Within r2SCAN, ZrNb3(PO4)6 (R3) is found to have a zirconium electric field gradient (Vzz) of 2.52 ×10²¹ V/m², a Zr quadrupolar asymmetry parameter ηQ of 0.00, an abs(CQ) for Zr of 10.7 MHz and a highest nuclear quadrupole resonance frequency of zirconium of 3.22 MHz.

Within r2SCAN, HfAu5 (C2/m) is found to have a mean Bader basin volume V_Bader of Hf of 12.6 Å³ and a mean Bader basin volume V_Bader of Au of 19.1 Å³.

Within r2SCAN+U, CrTi(PO4)3 (P1) is found to have a ∂Eg/∂p of 63.6 meV/GPa, a theoretical change in band gap per unit volumetric strain of -3.69 eV, a theoretical hydrostatic deformation potential of the lowest direct gap (dE/d ln V) of -3.69 eV, a volume scaling exponent of the magnetic moment of 1.99 and a bulk modulus (K) of 58.1 GPa.

Within r2SCAN+rVV10 shifted to the HSE06 gap, CdAs2 (cadmium diarsenide) (I4_122) is found to have a refractive index for 589 nm light polarised normal to the c axis of 4.33 and a RI at 589 nm (along c) of 4.47.

Ru6AlSi5 (Immm) was studied in r2SCAN, where its intensity reflection coefficient at 450 nm equals 40 %, its intensity reflection coefficient at 550 nm equals 38 %, its intensity reflection coefficient at 633 nm equals 35 % and its intensity reflection coefficient at 650 nm equals 34 %.

Within r2SCAN+rVV10, C16H16S8 (P2_1/c) is found to have a number of electrons in occupied 2p states per C atom of 3.2, a number of electrons in occupied 1s states per H atom of 0.7, a hydrogen 1s band centre (filled states only, valence band top at zero) of -5.92 eV, a number of electrons in occupied 3p states per S atom of 4.0 and a sulfur 3p band centre (filled states only, valence band top at zero) of -3.71 eV.

Within r2SCAN+U+rVV10, Cu2AuF8 (C2/m) is found to have an E_form of -1.36 eV per atom.

Within r2SCAN+rVV10, La3SbN (P4/mbm) is found to have a La 5d partial density of states at the Fermi level per eV per La atom of 0.85, a La 4f partial density of states at the Fermi level per eV per La atom of 0.13, a Sb 5s partial density of states at the Fermi level per eV per Sb atom of 0.010, a Sb 5p partial density of states at the Fermi level per eV per Sb atom of 0.13 and a N 2p partial density of states at the Fermi level per eV per N atom of 0.068.

Sr5Ca3MnFe7O24 (Cm) was studied in r2SCAN+U, where its saturation magnetisation μ_0M_s equals 0.81 T and its electron spin polarisation at εF equals 100 %.

Mg8AgZn2 (C2/m) was studied in r2SCAN, where its incompressibility equals 48 GPa.

Within r2SCAN, Cu2HfSeS2 (C2/m) is found to have a mean atomic volume of 19.4 Å3/atom.

Within r2SCAN, Sn3O4 (tritin tetraoxide) (Pbam) is found to have a m*h,∥c of 0.57 m0, a hole effective mass along the b axis of 1.0 m0 and a hole effective mass along the a axis of 1.5 m0.

BaSrTi2O6 (I4mm) was studied in HSE06, where its theoretical band-gap energy equals 3.34 eV. Experiment gives Ba0.5Sr0.5TiO3 (alloy, Pm-3m) an optical gap of 3.2 eV (film, spin-coated at 8000 rpm on Si, annealed at 850 C, Tauc plot from reflectance).

Within r2SCAN, Pd4Au3 (C2/m) is found to have a real part of the dielectric function at 633 nm of -8.7 and an imaginary part of the dielectric function at 633 nm of 19.

Cs2MgMnBr6 (R-3m) was studied in HSE06, where its theoretical band-gap energy equals 4.21 eV.

Li3TaO4 (trilithium tantalate) (I4/mmm) was studied in r2SCAN, where its cohesion energy calculated with SO coupling equals 5.60 eV per atom.